Compound, Space group, System, Functional, Result
orthorhombic WP2, -, "Zn replacing W, 1 in 12", vdW-DF-cx, density of states within about 0.4 eV of the Fermi energy 0.228 states/eV per atom
tetragonal Cu3MgCa2As4, "P-4m2, No. 115", "Au replacing Cu (4-fold site), 1 in 12", AM05, density of states within about 0.4 eV of the Fermi energy 0.155 states/eV per atom
cubic Al2YLa, "Fm-3m, No. 225", "neutral vacant Y site, 32-atom cell", r2SCAN+SOC, density of states within about 0.4 eV of the Fermi energy 0.460 states/eV per atom
rhombohedral Rh9La2Sr, "R-3m, No. 166", -, GGA-PBEsol, density of states within about 0.4 eV of the Fermi energy 1.047 states/eV per atom
triclinic Ni4Hf3As4, "P1, No. 1", "Sn replacing As (site 1 of 4), 1 in 12", r²SCAN, density of states within about 0.4 eV of the Fermi energy 0.344 states/eV per atom
hexagonal Ni2PTe2, "P63/mmc, No. 194", -, r2SCAN+rVV10, density of states within about 0.4 eV of the Fermi energy 0.513 states/eV per atom
monoclinic Hf4O, "C2/c, No. 15", "Zr replacing Hf (14-fold site), 1 in 24", BEEF-vdW, density of states within about 0.4 eV of the Fermi energy 0.614 states/eV per atom
cubic GaY3N, "Pm-3m, No. 221", -, GGA-PBEsol, density of states within about 0.4 eV of the Fermi energy 0.379 states/eV per atom
RbTi5Se8, C2/m, "neutral Se vacancy (site 3 of 4), 28-atom cell", r2SCAN+D3(BJ), density of states within about 0.4 eV of the Fermi energy 0.670 states/eV per atom
monoclinic ZnPd5, "C2/m, No. 12", -, r2SCAN+SOC, density of states within about 0.4 eV of the Fermi energy 1.091 states/eV per atom
HfZr2MoN4, P3m1, "P substituting for N (next to 3 Hf and 3 Mo), 1 in 16", r2SCAN+SOC, density of states within about 0.4 eV of the Fermi energy 0.362 states/eV per atom
tetragonal Ni3Pd2Pt2Fe3, "P4mm, No. 99", -, MS0, density of states within about 0.4 eV of the Fermi energy 0.693 states/eV per atom; spin polarization near the Fermi level -45.70 %; largest single-site spin moment (m_max) 3.150 Bohr magnetons
monoclinic Zn6Ag5La3, "C2/m, No. 12", "neutral vacant Zn site (8-fold site), 28-atom cell", r2SCAN+D3(BJ)-ATM, density of states within about 0.4 eV of the Fermi energy 0.592 states/eV per atom
trigonal NiZr3Hf3Sb2, "P31m, No. 157", "neutral H interstitial, 27-atom cell", GGA-PBEsol, density of states within about 0.4 eV of the Fermi energy 0.665 states/eV per atom
trigonal NbZr4HfN6, "P3m1, No. 156", "neutral vacant Zr site (site 3 of 4), 36-atom cell", optB86b-vdW, density of states within about 0.4 eV of the Fermi energy 0.297 states/eV per atom
D019 YMg3, -, -, r²SCAN, density of states within about 0.4 eV of the Fermi energy 0.709 states/eV per atom
hexagonal Sn3La3Ca2, "P63/mcm, No. 193", "neutral vacant Ca site, 32-atom cell", LDA, density of states within about 0.4 eV of the Fermi energy 0.509 states/eV per atom
tetragonal Ta2Si, "I4/mcm, No. 140", "Pb replacing Ta, 1 in 16", MS-PBEl, density of states within about 0.4 eV of the Fermi energy 0.568 states/eV per atom
Bi3Se4, R-3m, "Zr substituting for Bi (site 2 of 2), 1 in 12", HSE12s, density of states within about 0.4 eV of the Fermi energy 0.450 states/eV per atom
tetragonal CdPd5P, "P4/mmm, No. 123", "neutral vacant Cd site, 28-atom cell", SCAN+rVV10, density of states within about 0.4 eV of the Fermi energy 0.507 states/eV per atom
tetragonal Ag2LuO4, "I41/a, No. 88", -, r²SCAN, density of states within about 0.4 eV of the Fermi energy 0.521 states/eV per atom
monoclinic Ni4Co7Fe, "Cm, No. 8", -, r²SCAN, density of states within about 0.4 eV of the Fermi energy 0.891 states/eV per atom; spin polarization near the Fermi level -67.19 %; largest single-site spin moment (m_max) 2.941 Bohr magnetons
tetragonal Y4CNO2, "I4/mmm, No. 139", "neutral native N interstitial, 32-atom cell", r²SCAN, density of states within about 0.4 eV of the Fermi energy 0.208 states/eV per atom
Ti4SiC2S, P-6m2, "P substituting for C, 1 in 8", HISS, density of states within about 0.4 eV of the Fermi energy 0.285 states/eV per atom
ZrV19Mo4Si8, I-4m2, -, HSE12, density of states within about 0.4 eV of the Fermi energy 0.639 states/eV per atom
hexagonal Mg9Si5, "P63/m, No. 176", -, HSE, density of states within about 0.4 eV of the Fermi energy 0.044 states/eV per atom
cubic Os4YLa, "F-43m, No. 216", "Lu replacing Y, 1 in 4", r²SCAN, density of states within about 0.4 eV of the Fermi energy 1.019 states/eV per atom
L12 Ni3Ge, -, "Li replacing Ge, 1 in 8", HSE, density of states within about 0.4 eV of the Fermi energy 0.206 states/eV per atom; spin polarization near the Fermi level 58.22 %; total spin moment per cell 13.38 Bohr magnetons; largest single-site spin moment (m_max) 0.690 Bohr magnetons
hexagonal Mo2TiWTe8, "P-6m2, No. 187", -, BEEF-vdW, density of states within about 0.4 eV of the Fermi energy 0.324 states/eV per atom
tetragonal Al2Ni, "I4/mmm, No. 139", "In replacing Al (10-fold site), 1 in 20", r2SCAN+SOC, density of states within about 0.4 eV of the Fermi energy 0.369 states/eV per atom
hexagonal Rh6ZrGe4, "P-6m2, No. 187", -, HSE, density of states within about 0.4 eV of the Fermi energy 0.300 states/eV per atom; Voigt–Reuss–Hill shear modulus 86.27 GPa; VRH Young's modulus 228.9 GPa; elastic constant C11 328.4 GPa; elastic constant C12 148.1 GPa; elastic constant C13 181.5 GPa
LiSr2Fe2N3, C2/c, "neutral Fe-on-Sr antisite, 32-atom cell", vdW-DF, density of states within about 0.4 eV of the Fermi energy 0.326 states/eV per atom; spin polarization near the Fermi level -10.62 %; total spin moment per cell 2.392 Bohr magnetons; largest single-site spin moment (m_max) 2.361 Bohr magnetons